When the point defect Sb_Si (next to 4 C) in Si2CGe in #160 (1 in every 16 substituted) is calculated with DFT (PBE), the lattice constant a is 3.553 Å, the lattice constant c is 35.27 Å, the mean distance from the doped site to its 4 nearest neighbours is 2.323 Å and the change in volume per atom is 4.799 %.